Compound; Symmetry; System; Theory; Remark; Result
L12 TiNi3; Pm-3m; -; SCAN; doubtful: the average over energy may be far from the value at the Fermi level itself, and can even change the other way; "density of states N(E) averaged over approximately EF ± 0.2 eV 0.291 states/eV per atom; mean magnitude of the group velocity on the Fermi surface 2.471 10⁵ m/s"
Mn3AuN; #221; -; WC; not the ground state; "density of states N(E) averaged over approximately EF ± 0.2 eV 0.439 states/eV per atom; DOS spin polarization near EF -4.50 %; largest single-site spin moment (m_max) 3.145 μB"
Pd3Cu; P63/mmc; -; LDA (VWN); -; density of states N(E) averaged over approximately EF ± 0.2 eV 1.113 states/eV per atom
TiCoIrAl; Pmmm; on the lattice of TiCoNiAl; r2SCAN; -; "density of states N(E) averaged over approximately EF ± 0.2 eV 0.313 states/eV per atom; mean magnitude of the group velocity on the Fermi surface 4.484 10⁵ m/s; DOS spin polarization near EF 82.33 %; largest single-site spin moment (m_max) 1.159 μB"
GaIn3As4; #10; at 6 GPa; HSEsol; -; density of states N(E) averaged over approximately EF ± 0.2 eV 0.257 states/eV per atom
TiZnIn2; #123; constrained to the ScZnIn2 lattice; PBEsol; -; density of states N(E) averaged over approximately EF ± 0.2 eV 0.404 states/eV per atom
Mn3Pb; #194; -; AM05; -; "density of states N(E) averaged over approximately EF ± 0.2 eV 1.382 states/eV per atom; DOS spin polarization near EF 37.66 %; largest single-site spin moment (m_max) 1.617 μB"
CaZn3Al; #107; -; optPBE-vdW; -; density of states N(E) averaged over approximately EF ± 0.2 eV 0.444 states/eV per atom
Na3CdF6; #146; -; LDA; doubtful: the average over energy may be far from the value at the Fermi level itself, and can even change the other way; density of states N(E) averaged over approximately EF ± 0.2 eV 1.030 states/eV per atom
YTiIrZn; #216; constrained to the YScIrZn lattice; LAK; -; "density of states N(E) averaged over approximately EF ± 0.2 eV 0.609 states/eV per atom; mean magnitude of the group velocity on the Fermi surface 2.777 10⁵ m/s"
Cu2GeTe3; #44; uniaxial strain ε = -1.5% along [001]; r²SCAN-L; -; density of states N(E) averaged over approximately EF ± 0.2 eV 0.177 states/eV per atom
MgAgInGa; #8; -; OFR2; -; "density of states N(E) averaged over approximately EF ± 0.2 eV 0.265 states/eV per atom; mean magnitude of the group velocity on the Fermi surface 10.03 10⁵ m/s"
PdAg5; Cmmm; +0.8% biaxial strain in the (100) plane; r2SCAN; -; "density of states N(E) averaged over approximately EF ± 0.2 eV 0.247 states/eV per atom; total energy per atom referenced to zero strain 0.601 meV atom⁻¹; average of the two in-plane principal stresses (tension taken as positive) 0.757 GPa"
NiAs-type TiS; -; +3% shear, axes [11-20] and [1-100]; PBEsol; -; "density of states N(E) averaged over approximately EF ± 0.2 eV 0.538 states/eV per atom; mean magnitude of the group velocity on the Fermi surface 2.760 10⁵ m/s; total energy per atom referenced to zero strain 2.318 meV atom⁻¹; shear stress component 1.963 GPa"
MgCu2Zn; #225; -; PBEsol; -; "density of states N(E) averaged over approximately EF ± 0.2 eV 0.264 states/eV per atom; mean magnitude of the group velocity on the Fermi surface 12.26 10⁵ m/s; VRH shear modulus G 37.58 GPa; E_Hill 100.5 GPa; C11 118.3 GPa; C12 95.46 GPa"
Pt2Rh; #164; -; WC; -; "density of states N(E) averaged over approximately EF ± 0.2 eV 1.854 states/eV per atom; mean magnitude of the group velocity on the Fermi surface 3.628 10⁵ m/s"
Ba2ZnWS6; #225; -; PBEsol; -; density of states N(E) averaged over approximately EF ± 0.2 eV 0.229 states/eV per atom
HfTiSi; #69; -; HSE06; -; density of states N(E) averaged over approximately EF ± 0.2 eV 0.290 states/eV per atom
EuMn2P2; #164; constrained to the EuMn2As2 lattice; SOGGA; -; "density of states N(E) averaged over approximately EF ± 0.2 eV 1.068 states/eV per atom; DOS spin polarization near EF 42.35 %; largest single-site spin moment (m_max) 6.439 μB"
CdMnP; #129; -; LDA; -; "density of states N(E) averaged over approximately EF ± 0.2 eV 0.669 states/eV per atom; largest single-site spin moment (m_max) 0.000 μB; DOS spin polarization near EF -29.31 %"
Hf2Ta2CN3; #99; -; BLYP; -; density of states N(E) averaged over approximately EF ± 0.2 eV 0.348 states/eV per atom
IrGe2; Fm-3m; -; MS-PBEl; -; "density of states N(E) averaged over approximately EF ± 0.2 eV 0.405 states/eV per atom; mean magnitude of the group velocity on the Fermi surface 7.324 10⁵ m/s"
Au3Ag2; C2/m; -1.2% biaxial strain in the (001) plane; r2SCAN; -; "density of states N(E) averaged over approximately EF ± 0.2 eV 0.255 states/eV per atom; total energy per atom referenced to zero strain 1.545 meV atom⁻¹; average of the two in-plane principal stresses (tension taken as positive) -1.225 GPa"
Pt2ZrS4Te2; #156; constrained to the Hf2ZrS4Te2 lattice; r²SCAN+rVV10; -; density of states N(E) averaged over approximately EF ± 0.2 eV 0.156 states/eV per atom